Computed values

| formula | space group | method | remark | result |
|---|---|---|---|---|
| C₁₃H₁₅O₄P | P2₁, monoclinic | r2SCAN+rVV10 shifted to the HSE06 gap | - | long-wavelength refractive index 1.78; ε_∞ 3.17; real part of the complex refractive index at 589 nm 1.84; Δn(λ → ∞) 0.378; birefringence at 589 nm 0.448; ν_d 17 |
| Ru₅La₂Si₄ | Fmmm, orthorhombic | DFT (r2SCAN) | - | unscreened free-carrier plasma energy ħω_p 2.06 eV; minimum Drude plasma frequency over polarization directions 1.92 eV; ħω of the lowest plasmon 16.68 eV; total solar absorptance of an opaque surface 49 %; daylight transmittance of a 10 nm film 25 %; energy width ΔE of the hyperbolic window 0.00 eV |
| URh6In | P4/mmm | DFT (r2SCAN) | - | average Bader volume per U atom 16.0 Å³; average Bader volume per Rh atom 15.6 Å³; average Bader volume per In atom 14.0 Å³ |
| FeSn2F6 | P-1 | r2SCAN+U+rVV10 | - | modulus of rigidity 17.0 GPa; modulus of elasticity in tension 43.0 GPa; Poisson ratio 0.27; density ρ 5.16 g cm⁻³; inverse volume compressibility 25.8 GPa; universal anisotropy factor A_U 1.4 |
| PtY₆S₅ | C2/m, monoclinic | DFT (r2SCAN) | metallic, and in good metals electrons carry most of the heat | κ_el at 300 K from the Wiedemann–Franz relation 12 W/m-K; K/μ 1.61; longitudinal wave velocity 5.25 km/s; transverse elastic wave velocity v_t 3.06 km/s; mean acoustic wave velocity 3.39 km/s; θ_Debye 361 K; minimum lattice thermal conductivity κ_min 0.81 W/m-K |
| Ni2GaSi3 | C2221 | DFT (r2SCAN) | - | electron occupation of the 3p subshell per silicon atom 2.8; silicon 3p band centre (filled states only, Fermi level at zero) -4.80 eV |
| PuAgO₃ | Pnma, orthorhombic | DFT (r2SCAN) | - | net magnetization 0.60 μB per atom |
| Cd₃(PO₄)₂ (cadmium phosphate) | P2₁/c, monoclinic | DFT (r2SCAN) | - | P–O nearest-neighbor distance 1.54 Å; Cd–O nearest-neighbor distance 2.21 Å |